1. LiErO2 (I41/amd): r2SCAN crystal density 6.98 g cm⁻³, energy relative to competing phases 16 meV/atom
2. CaPuF6 (Amm2, #38): r2SCAN crystal density 6.60 g cm⁻³, cohesive energy 5.28 eV atom⁻¹
3. Ca2Mn3O8 (C2/m, #12): PBE crystal density 4.06 g cm⁻³, energy relative to competing phases -64 meV/atom, cohesive energy 5.33 eV atom⁻¹
4. SrSnP2Se6 (Pc, #7): r²SCAN+rVV10 crystal density 4.69 g cm⁻³, energy relative to competing phases 7 meV/atom, cohesive energy 3.59 eV atom⁻¹
5. Sr2OI3 (I4/m, #87): r²SCAN+rVV10 crystal density 4.50 g cm⁻³, energy relative to competing phases 191 meV/atom, cohesive energy 3.76 eV atom⁻¹, electronic density of states at the Fermi level N(EF) 0.47 per eV per atom
6. CsAsO3 (Pbcm): r2SCAN crystal density 4.41 g cm⁻³, energy relative to competing phases 30 meV/atom, cohesive energy 4.06 eV atom⁻¹
7. TlCrSe2 (R3m, #160): r2SCAN crystal density 7.29 g cm⁻³, energy relative to competing phases -4 meV/atom, cohesive energy 3.38 eV atom⁻¹, electronic density of states at the Fermi level N(EF) 0.06 per eV per atom
8. ScAlN2 (R-3m, #166): r2SCAN crystal density 3.67 g cm⁻³, cohesive energy 5.68 eV atom⁻¹, electronic density of states at the Fermi level N(EF) 0.26 per eV per atom
9. ZrRh (Pnma, #62): r2SCAN crystal density 8.91 g cm⁻³, energy relative to competing phases -81 meV/atom, cohesive energy 6.44 eV atom⁻¹, electronic density of states at the Fermi level N(EF) 0.41 per eV per atom
10. double perovskite Sr2TbRuO6: r2SCAN crystal density 6.40 g cm⁻³, energy relative to competing phases -20 meV/atom
11. Na2Al2O(BO3)2 (P-31c): r2SCAN crystal density 2.53 g cm⁻³, energy relative to competing phases 11 meV/atom, cohesive energy 5.97 eV atom⁻¹ [measured: density = 2.532 g/cm³ (trigonal, powder, calculated from X-ray cell, X-ray Rietveld refinement)]
12. NbVO2 (R-3m, #166): r2SCAN crystal density 6.44 g cm⁻³, cohesive energy 6.39 eV atom⁻¹, electronic density of states at the Fermi level N(EF) 0.50 per eV per atom
13. ThICl3 (I212121, #24): r²SCAN+rVV10 crystal density 4.78 g cm⁻³, energy relative to competing phases 50 meV/atom, cohesive energy 4.59 eV atom⁻¹
14. Na2EuAu2 (P-3m1): PBE crystal density 6.98 g cm⁻³, energy relative to competing phases 68 meV/atom, cohesive energy 2.47 eV atom⁻¹, electronic density of states at the Fermi level N(EF) 0.53 per eV per atom
15. YSc4Si3 (P1, #1): PBE crystal density 3.54 g cm⁻³, energy relative to competing phases 26 meV/atom, cohesive energy 5.03 eV atom⁻¹, electronic density of states at the Fermi level N(EF) 0.68 per eV per atom
16. HfCo5 (P6/mmm): r2SCAN crystal density 10.26 g cm⁻³, cohesive energy 5.08 eV atom⁻¹, electronic density of states at the Fermi level N(EF) 1.049 per eV per atom
17. K2CdO2 (Pbcn): r2SCAN crystal density 3.88 g cm⁻³, energy relative to competing phases -22 meV/atom, cohesive energy 2.99 eV atom⁻¹
18. La2Ni2I (P-6m2): r2SCAN crystal density 6.64 g cm⁻³, energy relative to competing phases -61 meV/atom, cohesive energy 4.46 eV atom⁻¹, electronic density of states at the Fermi level N(EF) 0.89 per eV per atom
19. bromine (Br) (Fm-3m, #225): r²SCAN+D3 crystal density 5.24 g cm⁻³, energy relative to competing phases 688 meV/atom, electronic density of states at the Fermi level N(EF) 1.62 per eV per atom [measured: Br2 (orthorhombic, Cmce): density = 4.1 g/cm³]
20. LuNi5P3 (Cmcm, #63): r2SCAN crystal density 8.16 g cm⁻³, energy relative to competing phases 54 meV/atom, cohesive energy 4.97 eV atom⁻¹, electronic density of states at the Fermi level N(EF) 0.46 per eV per atom
21. KBeSb (P-6m2, #187): r2SCAN crystal density 3.39 g cm⁻³, energy relative to competing phases 28 meV/atom, cohesive energy 2.76 eV atom⁻¹
22. NaAlPCl7 (R3, #146): PBE crystal density 1.56 g cm⁻³, energy relative to competing phases 46 meV/atom, cohesive energy 3.08 eV atom⁻¹
23. matlockite-type yttrium oxychloride: rev-vdW-DF2 crystal density 4.63 g cm⁻³, energy relative to competing phases -102 meV/atom
24. Bi2PtO2Br4 (P21/m): r²SCAN+rVV10 crystal density 7.76 g cm⁻³, energy relative to competing phases 38 meV/atom, cohesive energy 3.46 eV atom⁻¹
25. Rb2NaAgSe2 (P-6m2, #187): r²SCAN+rVV10 crystal density 4.27 g cm⁻³, energy relative to competing phases 52 meV/atom, cohesive energy 2.90 eV atom⁻¹
26. Ca6Ni23 (Fm-3m, #225): r2SCAN crystal density 6.57 g cm⁻³, energy relative to competing phases 60 meV/atom, cohesive energy 4.16 eV atom⁻¹, electronic density of states at the Fermi level N(EF) 1.30 per eV per atom
27. K2ZnTe2 (Ibam, #72): r2SCAN crystal density 3.71 g cm⁻³, energy relative to competing phases -51 meV/atom, cohesive energy 2.59 eV atom⁻¹
28. Cs4MgP2 (R-3m, #166): r²SCAN+rVV10 crystal density 3.26 g cm⁻³, energy relative to competing phases 82 meV/atom, cohesive energy 2.18 eV atom⁻¹
29. K2Si5S11 (P1, #1): r²SCAN+rVV10 crystal density 2.33 g cm⁻³, cohesive energy 4.25 eV atom⁻¹
30. B2 NiGa (Pm-3m): PBE crystal density 8.58 g cm⁻³, energy relative to competing phases 41 meV/atom, cohesive energy 4.04 eV atom⁻¹, electronic density of states at the Fermi level N(EF) 0.44 per eV per atom
31. Sr2MgP2 (Pnma, #62): r²SCAN+rVV10 crystal density 3.23 g cm⁻³, energy relative to competing phases 14 meV/atom, cohesive energy 3.78 eV atom⁻¹
32. chromium(II) orthosilicate (Cr2SiO4) (Fddd, #70): r²SCAN+U+rVV10 crystal density 4.30 g cm⁻³, energy relative to competing phases 87 meV/atom